First-principles data

The reaction Al* + 3 F* + 2 Hhfac(g) → Al vacancy + AlF(hfac)2(g) + 2 HF(g) at a top Al atom (originally bonded to 3 F and 3 O) on fluorinated α-Al2O3(0001) with 10.2 F/nm² (1.37 nm² cell of a rebuilt version of the surface) was studied in RPBE//r²SCAN+rVV10 (remark: r2SCAN+rVV10 missed its lab check on which materials etch; the starting site has a lower form; the surface has many rebuilt forms, and lower ones may exist), where its overall energy of reaction per atom etched equals 2.38 eV.
near-interface regular oxygen atom, a-Al2O3 on a-In3GaZn2O8 (5.2 Å into the amorphous Al2O3 from interface 2, total charge +1, reaction: O-H → H on another O, sought towards the channel's middle) was studied in r²SCAN (remark: one path at one site in one model; not checked against measurements), where its forward activation energy equals 0.10 eV, its barrier height for the reverse reaction equals 0.13 eV and its ΔE_rxn equals -0.02 eV.
Within LAK on r²SCAN geometries, a Zn atom (bonded to 4 O; 3.44 Å from the defect) at interstitial H (charge +1; as a hydroxyl; nearest metals Zn at 2.5 Å, In at 2.6 Å, In at 2.9 Å, In at 3.1 Å and Ga at 3.2 Å) in non-crystalline In–Ga–Zn oxide with [In]:[Ga]:[Zn] = 4:2:3 (remark: such values missed their lab check; a learned potential made the glass) is found to have a C_Q (e²qQ/h) of ⁶⁷Zn of -15.0 MHz.
Within ωB97X-D3(BJ), gaseous SnHMe (name: hydrido(methyl)tin) is found to have a ZPVE of 1.101 eV, a lowest normal-mode frequency (harmonic) of 140 cm^-1 and a highest harmonic vibrational frequency of 3160 cm^-1.
Within HSE06 on r²SCAN geometries, a Zn atom (neighbours O at 1.97, 1.98, 2.16 and 2.33 Å; H at 1.68 Å; nearest metal Zn at 2.85 Å; 1.68 Å from the defect) at interstitial H (charge -1; as H on metal; nearest metals Zn at 1.7 Å, Zn at 1.9 Å, Zn at 2.1 Å, Ga at 2.7 Å and Zn at 2.7 Å) in low-density a-InGaZnO4 (ρ = 5.53 g/cm³) (remark: such values missed their lab check; a learned potential made the glass; usually not the lowest form at this charge) is found to have a C_Q (e²qQ/h) of ⁶⁷Zn of 15.4 MHz and a quadrupole asymmetry parameter η of 0.68.
an unsupported (100) nanosheet comprising 6 cationic layers of orthorhombic Pbcn-Hf0.5Zr0.5O2 (Miller indices referred to a 4.9 × 5.7 × 5.2 Å cell, alternating Hf and Zr planes, 1 H2O adsorbed per 30 Å² cell on each surface) was studied in one-shot HSE06 on r²SCAN+rVV10 orbitals and geometries (remark: not checked against measurements; sensitive to the arrangement of H; the k-mesh can miss a band edge), where its two-surface average ionization energy (IE) equals 7.58 eV, its electron affinity averaged over both surfaces equals 2.00 eV and its calculated E_gap (counting any surface states) equals 5.58 eV.
P42/nmc HfO2 with 25 cation% Zr layered plane by plane into adjacent cation planes normal to the polar phase's c-axis (Hf24Zr8O64 supercell, cell shape and volume relaxed to zero stress) was studied in HSE06 on r²SCAN+rVV10 geometries, where its calculated E_gap (counting any defect levels) equals 6.12 eV.
one gallium atom on an unsupported 1H-phase NbS2 monolayer with one sulfur vacancy on the upper side (adsorbed from above) was studied in rev-vdW-DF2 (remark: the same calculation in r2SCAN+rVV10 missed its lab check), where its z − z_mid, with z_mid the mid-plane of the sheet equals 2.99 Å.
Within r²SCAN+rVV10, the reaction O-SiH3* + H2O → O-SiH2(OH)* + H2 (co-reactant's ligand exchange; following O-H* + SiH3(NiPr2) → O-SiH3* + HNiPr2; the grafted Si is bonded to one O of the surface) on amorphous SiO2 surface with an OH density of 4.1 nm⁻² (lateral cell area of 1.45 nm²) (remark: one patch of a glass that a learned potential made) is found to have a r(Si-O), bond formed, in the product geometry of 1.64 Å and a r(H-O), bond formed, in the product geometry of 0.98 Å.
(CH3)3CNH2 adsorbed on the (110) facet of Al3Ta with Al as the terminating layer was studied in optB88-vdW//rev-vdW-DF2 (remark: the same calculation in rev-vdW-DF2 missed its lab check on binding energies), where its free energy of adsorption with harmonic vibrational contributions at 200 °C and 10 Pa equals 0.10 eV, its free energy of adsorption with harmonic vibrational contributions at 300 °C and 10 Pa equals 0.37 eV and its free energy of adsorption with harmonic vibrational contributions at 400 °C and 10 Pa equals 0.62 eV.
The reaction Ga* + 3 F* + 2 Hhfac(g) → Ga vacancy + GaF(hfac)2(g) + 2 HF(g) at a top Ga atom (originally bonded to 6 F) on GaF3(01-12) (6-fold coordinated site) (A = 2.01 nm² per surface cell) was studied in r²SCAN+rVV10 (remark: this method missed its lab check on which materials etch), where its overall energy of reaction per atom etched equals 3.59 eV.
a free pair of neutral helium and krypton atoms (zero of energy at infinitely separated atoms, lowest electronic state obtained) was studied in scalar-relativistic MP2 (remark: the same calculation in r2SCAN missed its lab check on noble gases' repulsion below 80 eV), where its interaction energy at a separation of 0.07 Å equals 8677.5 eV, its interaction energy at a separation of 0.1 Å equals 5087.3 eV, its interaction energy at a separation of 0.125 Å equals 3542.4 eV, its interaction energy at a separation of 0.15 Å equals 2573.1 eV, its interaction energy at a separation of 0.2 Å equals 1476.7 eV and its interaction energy at a separation of 0.25 Å equals 927.6 eV.
Within CCSD(T)//ωB97X-D3(BJ), the gas-phase dissociative ionization e⁻ + SOF → SF⁺ + O + 2 e⁻ (remark: not checked against measurements) is found to have an E_th (thermochemical, 0 K) of 15.41 eV.
polar orthorhombic (Pca21) Hf0.5Zr0.5O2 with Bi on 12.5% of the cation sites and compensating vacancies on 3.12% of the O sites (0 GPa, one Hf14Zr14Bi4O62 quasirandom supercell, spatially uniform +P to −P switching, cross-plane oxygen motion through Pbcm) was studied in r²SCAN+rVV10 (remark: not checked against measurements), where its energy barrier to polarisation reversal, ΔE_b equals 160.3 meV per formula unit, its reaction energy of polarization switching, E_final − E_initial, without dopant rearrangement equals 32.3 meV per formula unit and its half of the polarisation reversal 2P_s along the c-axis equals 70.6 μC cm⁻².
the reaction IrCl(CO)* → Ir(CO)* + Cl* on Si-terminated IrSi(011) (axes b < a < c) was studied in r²SCAN+rVV10//rev-vdW-DF2 (remark: this method puts whole depositions too far uphill), where its energy of reaction with all species adsorbed separately equals -0.38 eV.
Within HSE06 (partly with r²SCAN force constants) + T-matrix and Boltzmann transport, the Si_In defect in InAs (net charge +1 per defect, number density 1 x 10^20/cm^3, scattering by free charge carriers excluded) (remark: the same calculation in r2SCAN missed its lab check on dopants that give free carriers; the defect's scattering is probably a little low) is found to have a relative reduction in κ_ph (300 K) of 29 % and a 1/κ_defective − 1/κ_pristine at room temperature of 15 m K/kW.
Within r²SCAN+rVV10, a 5-atom titanium cluster on the bare (001) face of β-Mo2N (lowest-energy structure found, unreacted with the surface) (remark: this method missed its lab check; rests on an intact structure that is metastable against reacting with the surface; the slab's magnetism may be an artefact) is found to have an E_b/n relative to isolated adatoms (positive = attractive) of 0.68 eV, a detachment energy of one atom to an isolated adatom of 0.59 eV, a formation energy per metal atom (reference: bulk metal) of 0.11 eV, a mean adsorption energy per atom relative to free atoms (positive = exothermic) of 4.76 eV and a splitting energy into 3-atom + 2-atom adsorbed clusters of 1.09 eV.
the gas-phase dissociative electron attachment e⁻ + MoCl(PMe3) → Mo(PMe3)⁻ + Cl was studied in r²SCAN-D4//ωB97X-D3(BJ) (remark: not checked against measurements), where its E_th (thermochemical, 0 K) equals 4.97 eV.
Within r²SCAN, polar Pca2₁ HfO2 with cation-site Nb and anion-site N fractions of 6.25% and 3.12% respectively (unstressed, one Hf30Nb2O62N2 SQS, uniform polarization inversion, polar → tetragonal → reversed polar) (remark: not checked against measurements; the tetragonal structure is distorted) is found to have an energy barrier to polarisation reversal, ΔE_b of 72.5 meV per formula unit, a reaction energy of polarization switching, E_final − E_initial, without dopant rearrangement of -2.1 meV per formula unit and a half of the polarisation reversal 2P_s along the c-axis of 51.4 μC cm⁻².
Within ωB97M(2)//PBE0-D3(BJ), the gas-phase reaction ZnBr2 + HF → ZnFBr + HBr (remark: not checked against measurements; the saddle lies below the separated products; the barrier from the reactants' complex may be much higher) is found to have an apparent enthalpy barrier of the single step at 298 K, relative to infinitely separated reactants of 50.9 kJ mol⁻¹.
The reaction CF3COOH → C2OF3* + O* + H* (in which further bonds part too) on clean Mo(110) (slab cell with a surface area of 1.12 nm²) was studied in rev-vdW-DF2//r²SCAN+rVV10 (remark: r2SCAN+rVV10 missed its lab check on barriers), where its barrier height measured from the adsorbed state equals 0.62 eV and its apparent barrier (transition state vs. separated reactants) equals -1.48 eV.
adsorbed SiCl4 on Si–Ti-terminated C54-TiSi2(131) (lattice constants ordered a < b < c) was studied in detailed balance with unit sticking on r²SCAN+rVV10//rev-vdW-DF2 (remark: the same calculation in rev-vdW-DF2 missed its lab check on binding energies), where its log10 k_des (s⁻¹) at 200 °C equals 7.6, its log10 k_des (s⁻¹) at 300 °C equals 9.0 and its log10 k_des (s⁻¹) at 400 °C equals 9.9.
tetragonal (P42/nmc) Hf0.25Zr0.75O2 with uncompensated vacancies on 4.69% of the O sites (stress-free, one quasi-random Zr24Hf8O61 cell) was studied in GGA-PBEsol (remark: the same calculation in r2SCAN+rVV10 missed its lab check), where its total energy relative to the ferroelectric orthorhombic phase (Pca21) equals 29.2 meV per formula unit.
Within r²SCAN+rVV10, wurtzite Al0.67Sc0.33N with Gd on 4.17% of the cation sites (stress-free, one quasi-random Al30Sc16Gd2N48 cell) is found to have an effective coordination number of nitrogen of 3.7 and a mean bond distance of N to its bonded neighbours of 1.957 Å.
The reaction SiMe3(NMe2) → SiMe3* + NMe2* (dissociative adsorption) on bare rutile TiO2(110) (lateral cell area of 1.15 nm²) was studied in ωB97M-V//r²SCAN+rVV10 (remark: r2SCAN+rVV10 missed its lab check on barriers; sensitive to the slab's thickness), where its ΔE‡ (from the adsorbed state) equals 1.06 eV, its apparent activation energy (TS relative to the separated reactants) equals -0.21 eV, its activation energy for the back reaction equals 1.95 eV and its overall reaction barrier, maximum energy rise from any state to a subsequent state equals 1.06 eV.
Within LAK + Boltzmann transport with a constant mean free path, Ir5Sn7 [I4mm] (geometry optimized at the r²SCAN level) (remark: the same calculation in r2SCAN missed its lab check) is found to have an ordinary R_H (B ∥ a, B → 0, 295 K) of 15.1 ×10⁻¹⁰ m³/C, an ordinary Hall coefficient R_0 in the low-field limit (T = 295 K, H ∥ c, negative for electrons) of 12.2 ×10⁻¹⁰ m³/C and an orientationally averaged weak-field ordinary Hall coefficient at 295 K of 14.1 ×10⁻¹⁰ m³/C.
Within r²SCAN+rVV10, the band of the wag of SiH2 bonded to two Si (one mode per cell) at the reacting site before the step H* + H* → H2(g) (with one atom from each of two neighbouring top atoms that aren't dimerised (SiH-H and GeH-H); each site atom also has an outer H) on H-terminated Si(001)-(2×1) (A_cell = 2.4 nm²) (remark: not checked against measurements; this method's intensities are noisy on Si and Ge, and weak ones by twofold or more) is found to have an infrared intensity per cell for polarization perpendicular to the surface of 0.2 km/mol.
Si-H bond cleavage in Si(SiH3)3-H (Si cluster model) by aqueous NH3 (explicit solvation by 3 extra waters, 1 molar etchant, direct channel, not via an adduct) was studied in ωB97M-V/SMD//B3LYP-D4 (remark: this method missed its lab check), where its reactant-complex free energy at 25 °C, referenced to the free reactants equals 32.2 kJ mol⁻¹, its Gibbs free energy of the first transition state (Si-N bond formation and Si-H bond cleavage) relative to the separated reactants at 25 °C equals 161.5 kJ mol⁻¹, its Gibbs free energy of the intermediate (bond cleaved, new group on the central atom) relative to the separated reactants at 25 °C equals 159.3 kJ mol⁻¹ and its relative Gibbs energy of the post-reaction complex (25 °C, separated reactants as zero) equals 25.2 kJ mol⁻¹.
Within ωB97M-V//ωB97X-D3(BJ), the gas-phase dissociation AlPhCl⁺ → AlCl + Ph⁺ (remark: not checked against measurements) is found to have a dissociation energy at 0 K of 3.14 eV.
Within RPBE ΔSCF on r²SCAN+rVV10 geometries, a Cl atom (in ClMoO2; bonded to Mo) of reacted MoO2Cl2 (split into ClMoO2 (on Cu) and Cl (on Cu)) on bare Cu(100) (coverage 0.99 per nm²) (remark: its lab check passed, but had no case like this; other products may be lower) is found to have a Cl 2p3/2 core-electron binding energy (CEBE) from E_F on a scale anchored to one measured line of 198.65 eV.
a free pair of neutral iron and ruthenium atoms (zero of energy at infinitely separated atoms, lowest electronic state obtained) was studied in scalar-relativistic ωB97M-V (remark: not checked against measurements), where its interaction energy at a separation of 0.25 Å equals 11573.0 eV, its interaction energy at a separation of 0.3 Å equals 7444.8 eV, its interaction energy at a separation of 0.35 Å equals 4991.1 eV, its interaction energy at a separation of 0.4 Å equals 3473.6 eV, its interaction energy at a separation of 0.45 Å equals 2478.2 eV and its interaction energy at a separation of 0.5 Å equals 1815.9 eV.
rock salt Al0.75Sc0.25N with Ca on 4.17% of the cation sites and Zr on 4.17% of the cation sites (stress-free, one quasi-random Al32Sc12Zr2Ca2N48 cell) was studied in r²SCAN+rVV10 (remark: this method missed its lab check), where its ΔE relative to wurtzite equals 147.1 meV per formula unit.